Simulation summary

HfTa3C4 (Cmmm, no. 65), neutral O interstitial defect, vs. pure elements, 32 atoms/cell by optB88-vdW (remark: doubtful: it includes the strain energy of another functional's geometry) → defect formation energy 1.6 eV
Mg4Zn3 (P6/mmm, no. 191) by r2SCAN meta-GGA → lattice constant a 5.108 Å, lattice constant c 5.693 Å
Sn5Se4 (P21/c), neutral Sn vacancy (next to 3 Se and 3 Sn), 36-atom cell, Sn-rich by HSE06 hybrid DFT (remark: doubtful: it includes the strain energy of another functional's geometry) → defect formation energy 0.8 eV
Pt8Al (I4/mmm, no. 139), (100) face, 16.5 Å thick film by HSE06 hybrid DFT → work function 5.1 eV
Sr2MnO3F (P4/nmm, no. 129), (100) face, 5.7 Å thick film by r2SCAN meta-GGA (remark: not the ground state) → net moment 0.6 μB per atom
ZrVO4 (P2/c, no. 13) by PBE0 (remark: doubtful) → theoretical widest gap near the Fermi level 3.150 eV
CuNi2GeO6 (R3, no. 146), neutral vacancy on the Ni sublattice (site 1 of 2), supercell of 40 atoms by GGA-PBEsol → density of states within about 0.4 eV of the Fermi level 0.497 states/eV per atom, largest spin moment on one atom 1.329 μB
Au2AgPd7Sn2 (Cm, no. 8) by GGA-PBEsol → volume 16 Å³ per atom
YScIr (P-62m, no. 189) by GGA-PBEsol → elastic constant C33 122.0 GPa, elastic constant C44 24.33 GPa, Poisson's ratio (Hill average) 0.399, longitudinal speed of sound in a polycrystal 3.974 km/s, transverse speed of sound in a polycrystal 1.632 km/s, elastic Debye temperature 199.0 K
BaPbO2 (Pmc2_1, no. 26) by SevenNet-l3i5+D3(BJ) (machine-learned potential) → energy of formation -1.9 eV per atom
RuIr5 (P4/mmm, no. 123) by PBEsol+DMFT → largest lasting moment of a d shell in the paramagnet 0.111 μB, largest instantaneous moment of a d shell 1.586 μB, mass enhancement of the quasiparticles 1.039
Cu3Au-type VPt3 by HSE06 hybrid DFT → density of states within about 0.4 eV of the Fermi level 0.454 states/eV per atom, spin polarisation near the Fermi level 35.08 %, largest spin moment on one atom 1.878 μB [experiment: VPt3 (phase not stated): ordered moment = 1 μB (for V, 1.7 K, atomically ordered)]
double perovskite Ba2CoReO6, Fe dopant on a Co site, substituted fraction x = 1/4 by GGA-PBEsol (remark: not the ground state; doubtful) → substitution energy -0.6 eV
MgTaPt2 (P4/mmm) by MS1 → density of states within about 0.2 eV of the Fermi level 0.370 states/eV per atom, mean Fermi velocity 6.415 10⁵ m/s
La2Ni3Ga2 (P2_1/m, no. 11), In dopant on a Ga site, substituted fraction x = 1/8 by r2SCAN meta-GGA → density of states within about 0.4 eV of the Fermi level 0.661 states/eV per atom
InAl3P2As2 (P1), Si substituting for P (next to 3 Al and 1 In), 1 in 12 by SCAN → theoretical widest gap near the Fermi level 1.300 eV, theoretical gap between filled and empty levels 0.000 eV
RuIr2Co (I4/mmm, no. 139), (100) face, 5.6 Å thick film by N12 (remark: doubtful: the cells may be in different spin or electronic states, so their differences needn't come from the stated change) → net moment 0.0 μB per atom
Heusler MnCo2Ge, Au dopant on a Ge site, substituted fraction x = 1/8 by SevenNet-0 (machine-learned potential) → substitution energy 1.7 eV
Sn4Ge4TeSSe6 (Pm) by r2SCAN meta-GGA → energy of formation -0.3 eV per atom
CeIrAlH2 (P6_3/mmc, no. 194), neutral Ce-on-Al antisite defect, supercell of 30 atoms by r2SCAN meta-GGA (remark: doubtful) → net spin moment of the cell 8.024 μB
MnPt2Ag (P4/mmm, no. 123), neutral Pt-on-Ag antisite defect, supercell of 32 atoms by r2SCAN meta-GGA → density of states within about 0.4 eV of the Fermi level 0.479 states/eV per atom, net spin moment of the cell 0.000 μB, largest spin moment on one atom 4.091 μB
Ag2SiSSe2 (Cmc21) by PET-OMAD-S (machine-learned potential) → volume 22 Å³ per atom
RuI3 (P6_3/mcm, no. 193), neutral I-on-Ru antisite defect, supercell of 24 atoms by vdW-DF-cx → density of states within about 0.4 eV of the Fermi level 0.763 states/eV per atom
BaPtTeO6 (P312, no. 149), (11-20) face, 10.5 Å thick film by HSE06 hybrid DFT (remark: doubtful: the cells may differ in a second way, such as a distortion that only some of them made, so their differences needn't come from the stated change) → theoretical smallest direct gap 2.497 eV
HfZrTaS6, Br dopant on a S site (next to 1 Hf and 2 Zr) in a sheet, substituted fraction x = 1/18 by GGA-PBEsol → substitution energy 0.0 eV
PoSbBr (P3m1, no. 156), freestanding sheet, 2-layer slab by HISS+SOC (remark: doubtful) → electron affinity 6.5 eV
ordered Hf0.5Ti0.5Se1.5Te0.5 (P3m1, no. 156), I dopant on a Te site, substituted fraction x = 1/4 by DFT-LDA (remark: doubtful: it includes the strain energy of another functional's geometry) → substitution energy -0.7 eV
SrSnGeO5 (C2/c), neutral O interstitial, 32-atom cell by DD-r2SCANH → theoretical widest gap near the Fermi level 5.512 eV, theoretical gap between filled and empty levels 5.512 eV
Zr4Pt2NiPd (Pm, no. 6) by r2SCAN meta-GGA → density 10.32 g/cm³, mean distance to the nearest neighbour 2.739 Å, lattice constant a 5.393 Å, lattice constant b 4.305 Å, lattice constant c 6.377 Å, β of the conventional cell 90.04 °
FeTa2S6 (Cm, no. 8) by HSE06+D3 → volume 18 Å³ per atom
Pt3Al (P4/mbm), Bi substituting for Pt (site 3 of 3), 1 in 24 by vdW-DF3-opt1 (remark: doubtful: it includes the strain energy of another functional's geometry) → substitution energy 1.4 eV
ZrPbO4 (I4_1md, no. 109), (110) face, 4.9 Å thick film by r2SCAN meta-GGA → ionization potential 7.9 eV